Computed values

WC predicts that tetragonal Ru2PtNi (110) in P4mm (3.8 Å film) has a vacuum work function of 5.28 eV. DFT (PBE) gives a (0001) film of Fe3Co2 (about 8 Å thick ({111} on the underlying cubic axes), with Mn for the outermost Co) a vacuum work function of 3.65 eV.